First-principles data

[HSE06 hybrid DFT] Rb2CdF2Cl2 (I4/mmm), (100) surface, 9.1 Å film: mean distance to the nearest neighbour = 2.506 Å, distance between the film's outermost nuclei = 7.366 Å, shortest distance between two atoms = 2.232 Å
[HSE06+D3] SbSeCl (C2/m), sheet, 2 layers: mean distance to the nearest neighbour = 2.660 Å, height between the outermost atoms = 9.699 Å, mean spacing of the layers = 6.320 Å
[r2SCAN meta-GGA] N3 Zr4 (No. 139), (100) face, 11.4 Å thick film: mean distance to the nearest neighbour = 2.233 Å, distance between the film's outermost nuclei = 9.329 Å, shortest distance between two atoms = 2.179 Å
[r2SCAN meta-GGA] C1 Ge3 (No. 166), (11-20) face, 9.1 Å thick film: mean distance to the nearest neighbour = 2.087 Å, distance between the film's outermost nuclei = 8.825 Å, shortest distance between two atoms = 1.894 Å
[r2SCAN meta-GGA] AuAg4In (Cmmm), (010) surface, 12.5 Å film: mean distance to the nearest neighbour = 2.912 Å, distance between the film's outermost nuclei = 10.47 Å, shortest distance between two atoms = 2.885 Å
[r2SCAN meta-GGA] As2 Mo1 (No. 36), (110) face, 9.3 Å thick film: mean distance to the nearest neighbour = 2.480 Å, distance between the film's outermost nuclei = 8.985 Å, shortest distance between two atoms = 2.430 Å
[HSE06 hybrid DFT] Ag1 Ba1 Se3 Y1 (No. 63), (110) face, 8.1 Å thick film: mean distance to the nearest neighbour = 2.717 Å, distance between the film's outermost nuclei = 7.706 Å, shortest distance between two atoms = 2.562 Å
[HSE06 hybrid DFT] Cd3 Mg2 S2 Se3 (No. 8), (010) face, 6.3 Å thick film: mean distance to the nearest neighbour = 2.485 Å, distance between the film's outermost nuclei = 4.686 Å, shortest distance between two atoms = 2.369 Å